## non-crystalline In-Zn oxide of metal composition In:Zn = 1:3, O atom (bonded to 4 Zn; 2.62 Å from the defect) at interstitial H (charge +1; as a hydroxyl; nearest metals Zn at 2.3 Å, Zn at 2.4 Å, Zn at 2.4 Å, Zn at 2.6 Å and Zn at 2.6 Å)
r2SCAN results
remark: not checked against measurements; a learned potential made the glass; without the cell's charged background, about 0.2 eV higher per unit of positive charge; with the core hole its sign may differ
O 1s BE shift (initial state only) vs. mean O BE of the defect-free film: 0.12 eV
initial-state contribution to the O 1s binding energy shift, referenced to the same atom with no defect present: 0.02 eV

## amorphous In-Ga-Zn oxide (In:Ga:Zn = 4:2:3), O atom (bonded to 2 In and 1 Ga; 2.79 Å from the defect) at interstitial H (charge -1; as H on metal; nearest metals In at 1.8 Å, Zn at 2.3 Å, In at 2.8 Å, Zn at 3.0 Å and Zn at 3.1 Å)
r2SCAN results
remark: not checked against measurements; a learned potential made the glass; usually not the lowest form at this charge; without the cell's charged background, about 0.2 eV higher per unit of positive charge; with the core hole its sign may differ
O 1s BE shift (initial state only) vs. mean O BE of the defect-free film: -0.11 eV
initial-state contribution to the O 1s binding energy shift, referenced to the same atom with no defect present: 0.10 eV

## amorphous indium gallium zinc oxide with an atomic ratio of In:Ga:Zn = 3:2:1, O atom (bonded to 3 In and 1 Ga; to 2 In and 1 Ga without the defect; 3.58 Å from the defect) at interstitial H (charge -1; as H on metal; nearest metals Ga at 1.8 Å, In at 2.0 Å, Zn at 2.4 Å, In at 2.5 Å and Ga at 2.8 Å)
r2SCAN results
remark: not checked against measurements; a learned potential made the glass; usually not the lowest form at this charge; includes a lasting rearrangement of the glass; without the cell's charged background, about 0.2 eV higher per unit of positive charge; with the core hole its sign may differ
O 1s BE shift (initial state only) vs. mean O BE of the defect-free film: -0.06 eV
initial-state contribution to the O 1s binding energy shift, referenced to the same atom with no defect present: -0.25 eV

## amorphous indium gallium zinc oxide with an atomic ratio of In:Ga:Zn = 1:3:2, O atom (bonded to 2 Ga and 1 Zn; 2.61 Å from the defect) at interstitial H (charge -1; as a hydroxyl; nearest metals Zn at 2.6 Å, In at 2.6 Å, In at 2.7 Å, Ga at 3.0 Å and Ga at 3.1 Å)
r2SCAN results
remark: not checked against measurements; a learned potential made the glass; metals trap two of the electrons, and in HSE06 such forms are almost never as stable as charge +1; without the cell's charged background, about 0.2 eV higher per unit of positive charge; with the core hole its sign may differ
O 1s BE shift (initial state only) vs. mean O BE of the defect-free film: -0.10 eV
initial-state contribution to the O 1s binding energy shift, referenced to the same atom with no defect present: 0.07 eV

## amorphous InGaZnO₄ with a low mass density of 4.75 g cm⁻³, O atom (bonded to 2 Ga and 1 Zn; 3.89 Å from the defect) at an O vacancy (charge 0; the missing O was bonded to 1 In, 1 Ga and 1 Zn; nearest metals In at 1.5 Å, Zn at 1.7 Å, Ga at 2.7 Å, Zn at 2.9 Å and Zn at 3.5 Å)
r2SCAN results
remark: not checked against measurements; a learned potential made the glass; includes a lasting rearrangement of the glass; with the core hole its sign may differ
O 1s BE shift (initial state only) vs. mean O BE of the defect-free film: -0.11 eV
initial-state contribution to the O 1s binding energy shift, referenced to the same atom with no defect present: -0.20 eV

## amorphous In-Ga-Zn oxide (In:Ga:Zn = 2:3:1), O atom (bonded to 2 In and 1 Ga; 3.68 Å from the defect) at an O vacancy (charge 0; the missing O was bonded to 2 In, 1 Ga and 1 Zn; nearest metals Ga at 1.6 Å, In at 1.7 Å, Zn at 2.1 Å, In at 2.5 Å and In at 3.5 Å)
r2SCAN results
remark: not checked against measurements; a learned potential made the glass; with the core hole its sign may differ
O 1s BE shift (initial state only) vs. mean O BE of the defect-free film: 0.06 eV
initial-state contribution to the O 1s binding energy shift, referenced to the same atom with no defect present: 0.00 eV

## amorphous indium gallium zinc oxide with an atomic ratio of In:Ga:Zn = 4:1:1, O atom (bonded to 2 In and 1 Ga; 2.61 Å from the defect) at interstitial H (charge +1; as a hydroxyl; nearest metals Zn at 2.5 Å, In at 2.6 Å, Ga at 2.6 Å, In at 2.7 Å and In at 3.0 Å)
r2SCAN results
remark: not checked against measurements; a learned potential made the glass; without the cell's charged background, about 0.2 eV higher per unit of positive charge; with the core hole its sign may differ
O 1s BE shift (initial state only) vs. mean O BE of the defect-free film: -0.36 eV
initial-state contribution to the O 1s binding energy shift, referenced to the same atom with no defect present: -0.39 eV

## amorphous indium gallium zinc oxide with an atomic ratio of In:Ga:Zn = 1:2:1, O atom (bonded to 1 In and 2 Ga; 2.85 Å from the defect) at interstitial H (charge -1; as a hydroxyl; nearest metals Ga at 2.3 Å, In at 2.5 Å, Ga at 2.6 Å, In at 2.8 Å and Ga at 2.9 Å)
r2SCAN results
remark: not checked against measurements; a learned potential made the glass; it may ionize in a larger cell; metals trap two of the electrons, and in HSE06 such forms are almost never as stable as charge +1; includes a lasting rearrangement of the glass; without the cell's charged background, about 0.2 eV higher per unit of positive charge; with the core hole its sign may differ
O 1s BE shift (initial state only) vs. mean O BE of the defect-free film: 0.32 eV
initial-state contribution to the O 1s binding energy shift, referenced to the same atom with no defect present: -0.07 eV

## amorphous indium gallium zinc oxide with an atomic ratio of In:Ga:Zn = 5:1:6, O atom (bonded to 2 In and 2 Zn; 3.65 Å from the defect) at interstitial H (charge +1; as a hydroxyl; nearest metals Zn at 2.5 Å, In at 2.6 Å, In at 2.7 Å, In at 3.1 Å and Ga at 3.2 Å)
r2SCAN results
remark: not checked against measurements; a learned potential made the glass; without the cell's charged background, about 0.2 eV higher per unit of positive charge; with the core hole its sign may differ
O 1s BE shift (initial state only) vs. mean O BE of the defect-free film: -0.04 eV
initial-state contribution to the O 1s binding energy shift, referenced to the same atom with no defect present: 0.08 eV

## amorphous In-Zn oxide (In:Zn = 1:1), O atom (bonded to 2 In and 1 Zn; 2.89 Å from the defect) at interstitial H (charge -1; as a hydroxyl; nearest metals Zn at 2.4 Å, Zn at 2.5 Å, In at 2.5 Å, In at 2.6 Å and In at 2.7 Å)
r2SCAN results
remark: not checked against measurements; a learned potential made the glass; it may ionize in a larger cell; metals trap two of the electrons, and in HSE06 such forms are almost never as stable as charge +1; includes a lasting rearrangement of the glass; without the cell's charged background, about 0.2 eV higher per unit of positive charge; with the core hole its sign may differ
O 1s BE shift (initial state only) vs. mean O BE of the defect-free film: -0.18 eV
initial-state contribution to the O 1s binding energy shift, referenced to the same atom with no defect present: -0.14 eV

## amorphous indium gallium zinc oxide with an atomic ratio of In:Ga:Zn = 2:1:2, O atom (bonded to 2 In and 1 Zn; 3.95 Å from the defect) at an O vacancy (charge +2; the missing O was bonded to 2 In and 1 Zn; nearest metals In at 2.3 Å, In at 2.4 Å, Zn at 2.8 Å, In at 2.8 Å and In at 3.1 Å)
r2SCAN results
remark: not checked against measurements; a learned potential made the glass; without the cell's charged background, about 0.2 eV higher per unit of positive charge; with the core hole its sign may differ
O 1s BE shift (initial state only) vs. mean O BE of the defect-free film: -0.27 eV
initial-state contribution to the O 1s binding energy shift, referenced to the same atom with no defect present: 0.18 eV

## amorphous Ga-Zn oxide (Ga:Zn = 1:5), O atom (bonded to 1 Ga and 3 Zn; to 4 Zn without the defect; 2.51 Å from the defect) at an O vacancy holding one H (charge -1; as H on metal; the missing O was bonded to 4 Zn; nearest metals Zn at 1.8 Å, Zn at 1.8 Å, Zn at 2.2 Å, Zn at 2.7 Å and Zn at 3.3 Å)
r2SCAN results
remark: not checked against measurements; a learned potential made the glass; metals trap two of the electrons, and in HSE06 such forms are almost never as stable as charge +1; without the cell's charged background, about 0.2 eV higher per unit of positive charge; with the core hole its sign may differ
O 1s BE shift (initial state only) vs. mean O BE of the defect-free film: -0.10 eV
initial-state contribution to the O 1s binding energy shift, referenced to the same atom with no defect present: -0.11 eV